Relaxed structures from a DFT study of atomic H adsorbed on Al/Rh-terminated RhAl(110) precovered with 4.0 Al(CH3) per nm²

They can include metastable forms and reference structures, such as a clean host or a free molecule. Learned potentials proposed many of the starting structures, and made any amorphous part.

A slab (Al36C4H13Rh32), relaxed in rev-vdW-DF2 with the first 32 atoms held:
85
Lattice="10.3569 0 0 -3.4523 9.7646 0 0 0 25" pbc="T T F"
Rh 0.863 1.221 6
Al 3.452 1.221 6
Rh 6.042 1.221 6
Al 8.631 1.221 6
Al 0 3.662 6
Rh 2.589 3.662 6
Al 5.178 3.662 6
Rh 7.768 3.662 6
Rh -0.863 6.103 6
Al 1.726 6.103 6
Rh 4.315 6.103 6
Al 6.905 6.103 6
Al -1.726 8.544 6
Rh 0.863 8.544 6
Al 3.452 8.544 6
Rh 6.042 8.544 6
Al 0 0 8.114
Rh 2.589 0 8.114
Al 5.178 0 8.114
Rh 7.768 0 8.114
Rh -0.863 2.441 8.114
Al 1.726 2.441 8.114
Rh 4.315 2.441 8.114
Al 6.905 2.441 8.114
Al -1.726 4.882 8.114
Rh 0.863 4.882 8.114
Al 3.452 4.882 8.114
Rh 6.042 4.882 8.114
Rh -2.589 7.324 8.114
Al 0 7.324 8.114
Rh 2.589 7.324 8.114
Al 5.179 7.324 8.114
Rh 0.867 1.223 10.196
Al 3.461 1.244 10.24
Rh 6.074 1.195 10.22
Al 8.629 1.228 10.237
Al 5.163 3.642 10.239
Al 0.021 3.674 10.246
Rh 2.583 3.666 10.191
Rh 7.77 3.662 10.198
Rh -0.889 6.118 10.216
Al 1.723 6.082 10.227
Rh 4.304 6.106 10.207
Al 6.907 6.097 10.238
Al -1.724 8.547 10.233
Rh 0.872 8.537 10.206
Al 3.444 8.543 10.249
Rh 6.039 8.543 10.237
Al 0.01 0.009 12.321
Rh 4.291 2.449 12.271
Rh 9.477 2.408 12.301
Rh 0.939 4.907 12.307
Rh 6.072 4.916 12.301
Al 0.016 7.312 12.324
Al 5.179 7.314 12.329
Rh -0.885 9.734 12.305
Al 5.101 0.05 12.401
Al 6.841 2.503 12.398
Al -1.647 4.82 12.391
Rh 2.603 7.332 12.375
Rh 7.748 0.006 12.475
Al 1.714 2.425 12.506
Al 3.514 4.859 12.451
Rh -2.572 7.31 12.473
H 1.449 6.33 13.39
Al 8.731 1.391 14.327
Al 6.843 5.932 14.328
Al 3.39 8.483 14.35
Al -1.604 8.674 14.326
C 8.826 1.493 16.285
C 6.787 5.771 16.283
C 3.253 8.26 16.293
C -1.471 8.772 16.281
H 2.507 7.488 16.537
H -0.736 2.19 16.593
H 6.002 5.062 16.586
H -0.78 9.578 16.575
H 7.874 1.864 16.701
H 7.751 5.386 16.659
H -1.096 7.826 16.704
H 4.218 7.938 16.72
H 9.027 0.515 16.75
H 6.6 6.731 16.788
H -2.447 8.978 16.751
H 2.963 9.194 16.799

A slab (Al36C4H13Rh32), relaxed in rev-vdW-DF2 with the first 32 atoms held:
85
Lattice="10.3569 0 0 -3.4523 9.7646 0 0 0 25" pbc="T T F"
Rh 0.863 1.221 6
Al 3.452 1.221 6
Rh 6.042 1.221 6
Al 8.631 1.221 6
Al 0 3.662 6
Rh 2.589 3.662 6
Al 5.178 3.662 6
Rh 7.768 3.662 6
Rh -0.863 6.103 6
Al 1.726 6.103 6
Rh 4.315 6.103 6
Al 6.905 6.103 6
Al -1.726 8.544 6
Rh 0.863 8.544 6
Al 3.452 8.544 6
Rh 6.042 8.544 6
Al 0 0 8.114
Rh 2.589 0 8.114
Al 5.178 0 8.114
Rh 7.768 0 8.114
Rh -0.863 2.441 8.114
Al 1.726 2.441 8.114
Rh 4.315 2.441 8.114
Al 6.905 2.441 8.114
Al -1.726 4.882 8.114
Rh 0.863 4.882 8.114
Al 3.452 4.882 8.114
Rh 6.042 4.882 8.114
Rh -2.589 7.324 8.114
Al 0 7.324 8.114
Rh 2.589 7.324 8.114
Al 5.179 7.324 8.114
Rh 0.89 1.207 10.223
Al 3.453 1.22 10.238
Rh 6.04 1.218 10.196
Al 8.627 1.223 10.239
Al 0.013 3.678 10.248
Rh 2.597 3.656 10.194
Al 5.176 3.663 10.214
Rh 7.769 3.664 10.196
Rh -0.893 6.125 10.221
Al 1.733 6.098 10.236
Rh 4.324 6.098 10.194
Al 6.905 6.103 10.238
Al 3.441 8.526 10.248
Rh 6.064 8.523 10.223
Rh 0.832 8.565 10.221
Al -1.725 8.543 10.252
Rh 7.785 0.035 12.315
Al 10.348 0.006 12.316
Rh 4.286 2.41 12.289
Rh 9.466 2.412 12.316
Rh 0.92 4.913 12.296
Rh 6.061 4.92 12.289
Rh 2.579 7.26 12.296
Al 1.663 2.493 12.411
Al 6.84 2.487 12.389
Al -1.654 4.819 12.388
Al 3.5 4.848 12.448
Al 0.017 7.312 12.358
Al 5.109 7.366 12.413
Al 1.809 9.718 12.39
Rh -2.581 7.307 12.479
Rh -0.845 9.762 12.478
H 1.383 6.345 13.402
Al 8.608 1.236 14.284
Al 3.622 1.374 14.328
Al 6.824 5.886 14.328
Al -1.789 8.589 14.392
C 8.57 1.252 16.245
C 3.869 1.58 16.264
C 6.73 5.569 16.263
C -1.957 8.718 16.346
H 4.699 2.28 16.448
H 6.375 4.542 16.442
H 7.608 1.662 16.599
H 1.505 0.002 16.68
H 8.666 0.236 16.66
H 9.374 1.876 16.667
H 2.97 2 16.742
H -2.888 8.256 16.706
H 4.103 0.629 16.766
H 7.706 5.686 16.759
H 6.02 6.255 16.752
H -1.118 8.206 16.846

A slab (Al36C4H13Rh32), relaxed in rev-vdW-DF2 with the first 32 atoms held:
85
Lattice="10.3569 0 0 -3.4523 9.7646 0 0 0 25" pbc="T T F"
Rh 0.863 1.221 6
Al 3.452 1.221 6
Rh 6.042 1.221 6
Al 8.631 1.221 6
Al 0 3.662 6
Rh 2.589 3.662 6
Al 5.178 3.662 6
Rh 7.768 3.662 6
Rh -0.863 6.103 6
Al 1.726 6.103 6
Rh 4.315 6.103 6
Al 6.905 6.103 6
Al -1.726 8.544 6
Rh 0.863 8.544 6
Al 3.452 8.544 6
Rh 6.042 8.544 6
Al 0 0 8.114
Rh 2.589 0 8.114
Al 5.178 0 8.114
Rh 7.768 0 8.114
Rh -0.863 2.441 8.114
Al 1.726 2.441 8.114
Rh 4.315 2.441 8.114
Al 6.905 2.441 8.114
Al -1.726 4.882 8.114
Rh 0.863 4.882 8.114
Al 3.452 4.882 8.114
Rh 6.042 4.882 8.114
Rh -2.589 7.324 8.114
Al 0 7.324 8.114
Rh 2.589 7.324 8.114
Al 5.179 7.324 8.114
Rh 0.862 1.224 10.237
Al 3.457 1.22 10.238
Rh 6.041 1.218 10.198
Al 8.623 1.221 10.237
Rh 7.802 3.64 10.219
Al -0.002 3.67 10.25
Rh 2.582 3.672 10.207
Al 5.191 3.683 10.239
Rh -0.853 6.097 10.206
Al 1.744 6.113 10.228
Rh 4.308 6.108 10.191
Al 6.885 6.088 10.24
Al -1.729 8.541 10.233
Al 3.447 8.52 10.246
Rh 6.04 8.54 10.196
Rh 0.839 8.564 10.217
Rh 7.791 0.027 12.3
Al 1.733 2.445 12.33
Rh 4.292 2.402 12.3
Rh 6.024 4.904 12.271
Rh 2.589 7.245 12.307
Al 0.014 7.314 12.327
Rh -2.569 7.356 12.305
Al 6.895 9.755 12.321
Al 6.822 2.483 12.394
Rh 0.857 4.867 12.376
Al 8.557 4.941 12.4
Al 1.81 9.712 12.391
Rh 9.479 2.459 12.475
Al 3.494 4.833 12.451
Al 5.189 7.341 12.506
Rh -0.846 9.754 12.473
H 1.419 6.288 13.392
Al 8.486 1.08 14.327
Al 3.593 1.337 14.328
Al -1.822 8.398 14.326
Al 0.031 3.744 14.35
C 8.398 0.975 16.285
C 3.692 1.463 16.283
C 0.143 3.987 16.293
C -1.896 8.252 16.282
H 0.954 4.687 16.545
H 7.692 0.187 16.592
H 4.415 2.24 16.578
H 7.658 7.561 16.583
H 4.004 0.51 16.74
H 9.381 0.732 16.721
H 2.715 1.732 16.718
H 8.066 1.926 16.73
H -0.8 4.41 16.679
H -0.944 7.85 16.669
H 0.322 3.042 16.829
H -2.068 9.219 16.778

A slab (Al36C4H13Rh32), relaxed in rev-vdW-DF2 with the first 32 atoms held:
85
Lattice="10.3569 0 0 -3.4523 9.7646 0 0 0 25" pbc="T T F"
Rh 0.863 1.221 6
Al 3.452 1.221 6
Rh 6.042 1.221 6
Al 8.631 1.221 6
Al 0 3.662 6
Rh 2.589 3.662 6
Al 5.178 3.662 6
Rh 7.768 3.662 6
Rh -0.863 6.103 6
Al 1.726 6.103 6
Rh 4.315 6.103 6
Al 6.905 6.103 6
Al -1.726 8.544 6
Rh 0.863 8.544 6
Al 3.452 8.544 6
Rh 6.042 8.544 6
Al 0 0 8.114
Rh 2.589 0 8.114
Al 5.178 0 8.114
Rh 7.768 0 8.114
Rh -0.863 2.441 8.114
Al 1.726 2.441 8.114
Rh 4.315 2.441 8.114
Al 6.905 2.441 8.114
Al -1.726 4.882 8.114
Rh 0.863 4.882 8.114
Al 3.452 4.882 8.114
Rh 6.042 4.882 8.114
Rh -2.589 7.324 8.114
Al 0 7.324 8.114
Rh 2.589 7.324 8.114
Al 5.179 7.324 8.114
Rh 0.865 1.217 10.235
Al 3.462 1.221 10.237
Rh 6.045 1.222 10.2
Al 8.627 1.22 10.238
Rh 7.791 3.642 10.218
Al 0.002 3.665 10.236
Rh 2.592 3.665 10.194
Al 5.184 3.686 10.246
Rh -0.872 6.111 10.207
Al 1.746 6.118 10.238
Rh 4.323 6.099 10.191
Al 6.89 6.09 10.227
Al -1.725 8.537 10.249
Al 3.437 8.523 10.237
Rh 6.048 8.532 10.208
Rh 0.828 8.567 10.22
Rh 7.796 0.035 12.301
Al 1.738 2.448 12.32
Rh 4.292 2.416 12.3
Rh 0.85 4.845 12.304
Rh 6.067 4.943 12.306
Al 8.616 4.9 12.341
Rh 2.602 7.3 12.268
Al 6.901 9.76 12.326
Al 6.825 2.488 12.396
Rh -2.572 7.33 12.377
Al 0.073 7.26 12.405
Al 5.121 7.369 12.433
Al 1.81 9.722 12.393
Rh 9.482 2.449 12.473
Al 3.448 4.866 12.501
Rh -0.849 9.747 12.475
H 6.632 6.356 13.391
Al 8.495 1.099 14.328
Al 3.602 1.359 14.327
Al 0.101 3.806 14.327
Al -1.739 8.449 14.351
C 8.39 0.976 16.284
C 3.689 1.467 16.285
C 0.176 3.954 16.283
C -1.886 8.234 16.294
H 7.648 7.546 16.542
H 7.663 0.203 16.577
H 4.418 2.234 16.59
H 0.998 4.622 16.584
H 3.99 0.508 16.736
H 9.364 0.702 16.723
H 2.713 1.743 16.716
H 8.082 1.931 16.738
H -0.765 4.383 16.667
H -0.955 7.805 16.703
H 0.319 2.983 16.782
H -2.063 9.187 16.815

A slab (Al36C4H13Rh32), relaxed in rev-vdW-DF2 with the first 32 atoms held:
85
Lattice="10.3569 0 0 -3.4523 9.7646 0 0 0 25" pbc="T T F"
Rh 0.863 1.221 6
Al 3.452 1.221 6
Rh 6.042 1.221 6
Al 8.631 1.221 6
Al 0 3.662 6
Rh 2.589 3.662 6
Al 5.178 3.662 6
Rh 7.768 3.662 6
Rh -0.863 6.103 6
Al 1.726 6.103 6
Rh 4.315 6.103 6
Al 6.905 6.103 6
Al -1.726 8.544 6
Rh 0.863 8.544 6
Al 3.452 8.544 6
Rh 6.042 8.544 6
Al 0 0 8.114
Rh 2.589 0 8.114
Al 5.178 0 8.114
Rh 7.768 0 8.114
Rh -0.863 2.441 8.114
Al 1.726 2.441 8.114
Rh 4.315 2.441 8.114
Al 6.905 2.441 8.114
Al -1.726 4.882 8.114
Rh 0.863 4.882 8.114
Al 3.452 4.882 8.114
Rh 6.042 4.882 8.114
Rh -2.589 7.324 8.114
Al 0 7.324 8.114
Rh 2.589 7.324 8.114
Al 5.179 7.324 8.114
Rh 0.884 1.202 10.216
Al 3.474 1.24 10.233
Rh 6.04 1.22 10.184
Al 8.613 1.205 10.241
Al 5.176 3.643 10.236
Al 0.002 3.654 10.237
Rh 2.561 3.685 10.213
Rh 7.77 3.655 10.196
Rh -0.864 6.102 10.233
Al 1.731 6.106 10.239
Rh 4.311 6.105 10.198
Al 6.897 6.103 10.237
Al -1.734 8.544 10.246
Rh 6.071 8.522 10.219
Rh 0.839 8.563 10.216
Al 3.46 8.568 10.24
Rh 7.744 0.026 12.274
Al 1.776 2.425 12.342
Rh 4.349 2.434 12.259
Rh -0.832 2.468 12.304
Rh 6.07 4.915 12.295
Al 8.626 4.869 12.322
Al 0.003 7.315 12.318
Rh 2.555 7.297 12.302
Rh 2.612 0.022 12.411
Al 10.274 0.049 12.394
Al 3.539 4.853 12.395
Al 5.09 7.367 12.391
Al 1.759 9.748 12.449
Al 6.929 2.469 12.511
Rh 0.885 4.869 12.474
Rh 7.758 7.344 12.476
H 2.836 0.512 13.967
Al -0.087 3.51 14.326
Al 6.749 5.966 14.324
Al 1.858 6.226 14.328
Al -1.695 8.591 14.364
C -0.158 3.363 16.282
C 6.613 5.83 16.278
C 1.954 6.356 16.284
C -1.555 8.746 16.314
H 5.853 5.081 16.547
H 9.408 2.659 16.585
H 2.671 7.137 16.579
H -0.615 9.245 16.593
H 0.801 2.979 16.671
H 2.271 5.406 16.742
H 7.568 5.513 16.728
H 0.974 6.619 16.717
H 6.331 6.789 16.74
H -2.384 9.365 16.698
H -0.345 4.329 16.776
H -1.604 7.778 16.833
